## amorphous phase of In-Ga-Zn-O with 5:1:6 cation stoichiometry, O atom (neighbours Ga at 1.83 Å (which has 4 O), Zn at 2.05 Å (4 O), Zn at 2.08 Å (5 O), In at 2.25 Å (6 O)), undefected host, quenched structure no. 2, broadening width 1 eV, energies corrected to reproduce the experimental peak in ZnO
r²SCAN with a full core hole results
remark: not checked against measurements; a learned potential made the glass
O K-edge absorption cross section at the 1st of 2 peaks: 1.01 Mb
oxygen K-edge photoabsorption cross section at peak 2 of 2: 1.10 Mb

## 4H-silicon carbide, complex formed by a Si antisite on the C site and a vanadium-on-Si substitution, polytype 4H, total charge Q = +1, local symmetry C_3v
HSE06 at r²SCAN's lattice results
⟨d(Si–Si)⟩ over 3 Si neighbors of the defect Si: 2.198 Å

## bare (100) face of TiN, reaction Ru(tmm)(CO)3 → Ru(tmm)(CO)2* + CO* (Ru(tmm)(CO)3 = tricarbonyl(trimethylenemethane)ruthenium) at a full inhibitor layer of 3-hexyne (bound by hexyne → C6H9* + ½ H2; 2.8 per nm²), 1.78 nm² supercell
optB88-vdW//r²SCAN+rVV10 results
remark: not checked against measurements; from a constrained structure, not a true saddle
energy of the transition state with respect to the separated reactants: 1.09 eV
ΔETS = ETS(with inhibitor) − ETS(without inhibitor), best site on each surface: 1.66 eV

## Zr dopant on the Hf site at the 180° (100) domain wall in orthorhombic Pca2_1 Hf0.5Zr0.5O2, with the tetragonal pattern reversed and the polar layers in register, cations ordered in planes that alternate along c, charge 0, defect at (0, 0, 0) of the non-polar parent's cell, one defect per 51 Å² of wall
HSE06 on r²SCAN+rVV10 geometries results
remark: not checked against measurements
defect binding energy at the domain wall, where positive values favor binding: 0.027 eV
defect energy offset between the two domains, magnitude: 0.001 eV

## bare Mo(110), reaction Ru(chd)(CO)3 → Ru(CO)3* + chd* (Ru(chd)(CO)3 = tricarbonyl(1,3-cyclohexadiene)ruthenium), 1.12 nm² cell
optB88-vdW//r²SCAN+rVV10 results
remark: not checked against measurements
ΔE_rxn (separated reactants → adsorbed products, surface annealed): -5.22 eV

## gas-phase dissociation SiEtF⁺ → SiF⁺ + C2H5
ωB97M-V//ωB97X-D3(BJ) results
remark: not checked against measurements
fragmentation energy at 0 K: 1.72 eV

## H2O2 on clean Co(0001), molecularly adsorbed at 1.19 per nm²
r²SCAN+rVV10 results
remark: at best metastable, as a reacted form is lower in r2SCAN+rVV10
surface deformation energy: 0.07 eV
adsorbate distortion energy: 0.02 eV
ΔE_int of the deformed adsorbate and slab: -0.76 eV
nonlocal correlation contribution to the adsorption energy (dispersion): -0.19 eV
ΔZPE_ads: 0.02 eV
ω_max of the adsorbate (harmonic): 3654 cm-1

## Ru(0001), with a quarter layer of O in hcp hollows (2×2), etch step *Ru + *OH + HBr(g) → *Ru-Br + H2O(g) (HBr turning OH into H2O; once the site has reacted with 1 HBr), 1.01 nm² surface cell
RPBE//r²SCAN+rVV10 results
remark: not checked against measurements; a better way to the gas may need less; other bonds change too; the reference surface relaxed to a lower form
desorption energy (E_des) of the gas-phase product: -0.22 eV

## perovskite BaTiO3, (111) film clamped to the lattice of SrRuO3, space group R3m
r²SCAN+rVV10 results
remark: not checked against measurements
ΔE_strain relative to the unstrained structure: 75.6 meV per formula unit
mean in-plane stress σ∥ (tension positive): -8.8 GPa
misfit strain um (biaxial, um > 0 for tension): -2.40 %

## a-Si3N4 with 4.3 NH2/nm² and 4.3 NH/nm², reaction C5HF6O2* + H* → Hhfac at a full inhibitor layer of hexafluoroacetylacetone (enol) (bound by Hhfac + NH2* → C5HO2F6* + NH3; 1.7 per nm²), 1.16 nm² supercell
ωB97M-V//r²SCAN+rVV10 results
remark: r2SCAN+rVV10 missed its lab check on layers' densities and losses; its edge-sharing tetrahedra may be unusually reactive; one patch of a glass that a learned potential made; the slab has a lower form
activation barrier: 3.95 eV
reaction energy with products adsorbed: 3.51 eV
energy of reaction to the separated products: 4.38 eV
product desorption energy: 0.87 eV

## reaction Co(acac)3(g) + 2 SiHCl3(g) + 3/2 H2(g) → CoSi(s) + SiCl4(g) + 6 C2H4(g) + 3 CO2(g) + 2 HCl(g), acac: acetylacetonate
optB88-vdW//rev-vdW-DF2 results
remark: this method missed its lab check, putting depositions too far uphill
ZPE-uncorrected reaction energy (electronic energies only): 4.78 eV
Gibbs free energy of reaction at 200 °C and 1 bar partial pressure of each gas: -1.14 eV
Gibbs free energy of reaction at 300 °C and 1 bar partial pressure of each gas: -2.30 eV
Gibbs free energy of reaction at 400 °C and 1 bar partial pressure of each gas: -3.45 eV

## single gas-phase pair of neutral Se atoms, energies in the center-of-mass system, classical scattering by the repulsive branch of the lowest state identified
scalar-relativistic r²SCAN results
remark: not checked against measurements
momentum transfer cross-section σmt at a collision energy of 100 eV: 4.18 Å²
momentum transfer cross-section σmt at a collision energy of 300 eV: 2.56 Å²
momentum transfer cross-section σmt at a collision energy of 1000 eV: 1.41 Å²
momentum transfer cross-section σmt at a collision energy of 3000 eV: 0.737 Å²

## amorphous indium zinc oxide with an atomic In:Zn ratio of 1:2, O atom (bonded to 3 In and 1 Zn; 3.14 Å from the defect) at an O vacancy (charge 0; the missing O was bonded to 4 In; nearest metals In at 1.7 Å, In at 1.8 Å, In at 2.5 Å, Zn at 2.9 Å and In at 2.9 Å)
DFT-r2SCAN results
remark: such values missed their lab check; a learned potential made the glass; includes a lasting rearrangement of the glass
¹⁷O QCC (C_Q): 2.41 MHz
quadrupolar asymmetry parameter ηQ: 0.67

## Al-site vacancy at the Al2Y(100) surface (C15, Y-terminated), non-reconstructed surface, lowest-γ termination
RPBE results
remark: not checked against measurements; its lowest form is Y vacancy plus Y on Al's site; may include the magnetism of the slab's underside; uses lower magnetic states in which it wasn't relaxed; this ideal face wouldn't be stable in equilibrium
effective formation energy with chemical potentials set by the stoichiometric bulk crystal at 300 °C: 0.28 eV

## a free-standing (111) film of 3 cation layers cut from polar orthorhombic (Pca21) HfO2, polar axis c, in-plane lattice relaxed, with areas as cut, bare
r²SCAN+rVV10 results
remark: not checked against measurements
average M–O_2c bond length on the negative polar face: 1.98 Å
mean QTAIM charge of O coordinated by 2 cations at the negative-polarization surface: -1.25 e
average M–O_3c bond length on the negative polar face: 2.11 Å
mean QTAIM charge of O coordinated by 3 cations at the negative-polarization surface: -1.33 e
average M–O_4c bond length on the negative polar face: 2.17 Å
mean QTAIM charge of O coordinated by 4 cations at the negative-polarization surface: -1.34 e

## aqueous cleavage of the Si-O bond of SiF3-OSi(CH3)3 (a cluster model of a silylated oxide or low-k film) by H3PO4, 3 added explicit waters, c(etchant) = 1 mol/L, along the associative path
ωB97M-V/SMD//B3LYP-D4 results
remark: this method missed its lab check; in ωB97M-V/SMD it lies below a neighboring minimum, so is no barrier from that side
ΔG(separated reactants → H-transfer TS3) at 25 °C: 24.4 kJ/mol

## amorphous phase of In-Ga-Zn-O with 5:1:3 cation stoichiometry, O atom (neighbours Zn at 2.00 Å (which has 4 O), In at 2.17 Å (6 O), In at 2.17 Å (5 O), In at 2.20 Å (5 O); 2.75 Å from the defect) at an O vacancy (charge +2; the missing O was bonded to 3 In and 1 Zn; nearest metals In at 2.3 Å, In at 2.3 Å, Zn at 2.6 Å, In at 2.6 Å and In at 3.7 Å)
LAK ΔSCF on r²SCAN geometries results
remark: not checked against measurements; a learned potential made the glass; without the cell's charged background, about 0.2 eV higher per unit of positive charge
XPS chemical shift ΔEb of the O 1s level relative to its mean in the defect-free film: 0.07 eV

## wurtzite GaN with Zn on 16.7% of the cation sites and Zr on 16.7% of the cation sites, (0001) film at +2% biaxial strain, one quasi-random Ga32Zn8Zr8N48 cell
r²SCAN+rVV10 results
remark: not checked against measurements
κ⊥ (static, perpendicular to c, fixed strain): 11.87
static dielectric tensor component ε33 at fixed strain: 16.46

## hydroxylated α-cristobalite SiO2(101) with 4.9 single silanols per nm², reaction O-ZrCl3* + H2O → O-ZrCl2(OH)* + HCl (co-reactant's ligand exchange; following O-H* + ZrCl4 → O-ZrCl3* + HCl; the grafted Zr is bonded to one O and one OH of the surface), 1.63 nm² surface cell
r²SCAN+rVV10 results
Bader partial charge of the reacting zirconium atom at the transition state: 2.58 e
Bader partial charge of the reacting chlorine atom at the transition state: -0.35 e
Bader partial charge of the reacting oxygen atom at the transition state: -1.27 e
Bader partial charge of the reacting hydrogen atom at the transition state: 0.36 e

## Mg + Si system (two neutral atoms in free space), lowest-energy electronic solution found, vs. two non-interacting atoms
scalar-relativistic CCSD(T) results
remark: not checked against measurements
pair interaction energy at an interatomic distance of 1.4 Å: 13.07 eV
pair interaction energy at an interatomic distance of 1.5 Å: 9.474 eV
pair interaction energy at an interatomic distance of 1.6 Å: 6.555 eV
pair interaction energy at an interatomic distance of 1.8 Å: 2.636 eV
pair interaction energy at an interatomic distance of 2 Å: 0.539 eV
pair interaction energy at an interatomic distance of 2.2 Å: -0.453 eV

## a free-standing (001) film of 6 cation layers cut from anatase (I41/amd) TiO2, 2×2 cell, with 3 NH3 taken up on each face per 57 Å² cell
LDA on r²SCAN+rVV10 geometries results
remark: not checked against measurements
surface energy γ (mean of both faces, relative to the crystal and free NH3 at 0 K): 0.30 J/m²
adsorption energy per NH3 relative to the bare film (negative if favorable): -1.217 eV

## YAl3N4 (Cm), interstitial Co, an ordered alloy, in the growth that favours it most, with chemical potentials relative to the elements of 0 eV for Co
r²SCAN with HSE06 band edges results
remark: a lower state may be missing; an unsure finite-size correction; not checked against measurements
ΔEf(q = +3) with the Fermi energy at the VBM: -2.28 eV

## otherwise H-covered Ge(001) with a (2×1) reconstruction, reaction SiH3* + H* → SiH2* + H2(g) (elimination from an adsorbed fragment; the group's H leaves with the other site's H) at the two atoms of one dimer (Ge-SiH3 and Ge-H), 2.56 nm² surface cell
r²SCAN+rVV10 results
remark: not checked against measurements; a structure isn't fully relaxed; the path's product lies well above the lowest
reaction energy ΔEr to the isolated products: 2.31 eV
E_des of the gaseous product: 0.03 eV

## 5-layer stack of MoS2 in AbA CaC AbA BaB AbA stacking, site letters run upward through the stack, cations lowercase and anions uppercase
DFT (LDA) results
remark: not checked against measurements
a (constrained to the monolayer lattice constant aML): 3.120 Å
dipole potential step (upper vacuum relative to lower vacuum): 0.6 mV
P_2D (out of plane, positive upward): 0.005 pC/m

## organosilica glass (SiCOH) with equimolar CH3 and Si (model composition Si22C22O33H66), one He atom, at the bottleneck of one cell, in a ring of 14 Si and 14 O atoms, centered 1.59 Å from the nearest atom of the unperturbed glass, shortest contact He–H 2.17 Å
PBE0-D3(BJ) on r²SCAN+rVV10 geometries results
remark: not checked against measurements; the glass is a bond-switching model
permeation activation energy EP (maximum along the most favorable pathway through the glass, measured from the free gas): 0.22 eV
diffusion barrier (highest point on the lowest-barrier path through the glass, relative to the lowest-energy site): 0.25 eV

## gaseous BMe(AsH3)⁻, doublet, anion of: (arsine)(methyl)boron
ωB97X-D3(BJ) results
remark: the ion is at best metastable
d(B–C): 1.606 Å
d(B–As): 2.155 Å
θ(As–B–C): 109 deg

## slab model of the orthorhombic Pca21 HfO2 (100) surface (free-standing, 6 cation layers), polar c axis, 1×2 surface cell (51 Å²), unpassivated, 2 Y_Hf + 1 V_O per cell, Y in the subsurface (second) cation layer
one-shot HSE06 on r²SCAN+rVV10 orbitals and geometries results
remark: the same calculation in r2SCAN+rVV10 missed its lab check; the doped film is only metastable with the dopants in the middle
segregation energy relative to the middle of the film (negative = favorable): -0.165 eV per Y

## Si-N bond breaking by OH⁻(aq) in SiBN modeled as a Si(OH)3-NHBH2 cluster, 3 added explicit waters, c(etchant) = 1 mol/L, along the associative path
ωB97M-V/C-PCM//B3LYP-D4 results
remark: this method missed its lab check; the change with temperature is unreliable; ωB97M-V's Si-N barriers are far below those from measured etch rates
decadic logarithm of the Eyring–Polanyi rate per bond in s⁻¹ at 80 °C with etchant at 1 mol dm⁻³: 3.3

## gas-phase reaction Ti(NMe2)3(OEt) → TiH(NMe2)3 + MeCHO
PBE0-D3(BJ) results
remark: not checked against measurements; the saddle lies below the separated products
ΔH‡ (298 K), one step: 224.7 kJ/mol
STS − S_reactants at 298 K and 1 bar, single step: -13 J/(mol K)

## La-doped wurtzite AlN with La on 33.3% of cation sites, no applied stress, one SQS realization with cell contents Al32La16N48, uniformly poled (one domain)
DFT-HSE06 results
remark: not checked against measurements
elastic constant C11: 201 GPa
elastic constant C12: 109 GPa
elastic constant C13: 101 GPa
elastic constant C33: 235 GPa
elastic constant C44: 45 GPa

## a free-standing (001) film of 8 cation layers cut from monoclinic (P21/c) Hf0.5Zr0.5O2, Hf and Zr in alternate planes, with 2 × (O replaced by 2 F) on each face per 27 Å² cell
one-shot HSE06 on r²SCAN+rVV10 orbitals and geometries results
remark: this method missed its lab check; the k-mesh can miss a band edge
ionization energy (IE) from the bulk VBM to the higher of the two faces' vacuum levels: 10.20 eV
ionization energy (IE) from the bulk VBM to the lower of the two faces' vacuum levels: 10.12 eV

## CdTe (cadmium telluride) (F-43m, cubic), Fe substituting for Cd at an intrinsic stacking fault (ISF) on (111), charge state +1
DFT-r2SCAN results
remark: not checked against measurements
dopant segregation energy at the site closest to the fault plane, taken from the side of the polar fault with the lower dopant energy, negative values meaning segregation is favored: 0.008 eV
dopant segregation energy at the most favorable site near the fault, taken from the side of the polar fault with the lower dopant energy, negative values meaning segregation is favored: 0.005 eV